Computed values

Compound, Symmetry, Case, Theory, Remark, Result, expt.
tetragonal LaAu4, "I4/mmm, tetragonal", -, vdW-DF-cx, -, mean atomic volume 21.3 Å³/atom, -
rhombohedral YZrAs2, "R-3m, rhombohedral", -, DFT-PBEsol, -, DOS near EF (about ±0.2 eV) 0.421 states/eV per atom; average Fermi velocity 5.850 10⁵ m/s; VRH shear modulus G 62.14 GPa; polycrystalline Young's modulus (Hill) 155.7 GPa; elastic modulus C11 183.3 GPa; elastic modulus C12 51.90 GPa, -
SrNi2Si, R-3m, -, DFT-HSE06, -, mean atomic volume 18.2 Å³/atom, -
tetragonal ZnY2, "P4/mmm, tetragonal", -, PET-MAD-S 1.6 (machine-learned potential), -, mean atomic volume 26.3 Å³/atom, -
BaSr2CaSe4, Cmmm, -0.75% biaxial strain in the (010) plane, DFT-r2SCAN, without LO-TO splitting, top zone-centre optical mode 203 cm⁻¹, -
alpha-quartz SiO2, P3221, -, PET-OMAD-S (machine-learned potential), -, B0 34 GPa, bulk modulus = 36.5 GPa (quartz)
hcp Ag, P63/mmc, +2.25% shear strain between [0001] and [11-20], SCC-DFTB (tight binding), without LO-TO splitting, top zone-centre optical mode 108 cm⁻¹, -
cubic NiGaSn, "F-43m, cubic", -, DFT-PBEsol, -, formation energy per atom -0.30 eV/atom, -
Na5LiO6, R32, -, r2SCAN+D3(BJ)-ATM, -, average electron effective mass 0.62 m₀, -
hexagonal CaZnGe, "P63mc, hexagonal", at 0.5 gigapascals, DFT (LDA), -, lowest ω_opt(Γ) (< 0 if imaginary) 89.51 cm⁻¹, -
tetragonal Zr4Si4SeS3, "I4mm, tetragonal", -, DFT (LDA), -, mixing energy relative to ZrSiS and ZrSiSe in the P4/nmm structure 9.856 meV per atom, -
tetragonal ReAlSi, "I4mm, tetragonal", -, RPA@r2SCAN, doubtful: it includes the strain energy of another functional's geometry, formation energy per atom -0.47 eV/atom, -
HgZn4S4Se, R3m, -, DFT-PBEsol, -, B0 70 GPa, -
monoclinic SrPbCdO2Br2, "Cm, monoclinic", fixed BaPbCdO2Br2 cell, DFT-HSE06, -, calculated minimum vertical band gap 3.921 eV, -
monoclinic ZnHOF, "Cm, monoclinic", -, DFT-PBEsol, -, static dielectric constant ε0 7.8, -
orthorhombic W2CuNi, "Pmm2, orthorhombic", -, SevenNet-l3i5 (machine-learned potential), without LO-TO splitting, top zone-centre optical mode 248 cm⁻¹, -